formula; space group; case; method; result
Hg1 S3 Sr2; Fdd2; -; r2SCAN; net magnetic moment μ 0.00 Bohr magnetons per atom
Zn2Te3O8; C2/c; (112) surface; r2SCAN; surface energy γ 0.44 J m-2
niter (KNO3); -; -; HSE06; computed lowest direct bandgap 4.96 eV
Bi16 Mn1 O56 Ti15; P-1; -; r2SCAN; heat of formation -2.35 eV per atom